| formula | space group | system | theory | result |
|---|---|---|---|---|
| WPtAg | P4/nmm | +2.4% biaxial strain in the (001) plane, other dimensions held | r2SCAN | mean distance to the nearest neighbour 2.767 Å; shortest distance from Pt to its first shell of neighbours 2.723 Å; longest distance from Pt to its first shell of neighbours 2.970 Å |
| SrThF$_6$ | R$\bar{3}$ | - | PET-MAD-S 1.6 (machine-learned potential) | volume 25 Å³ per atom |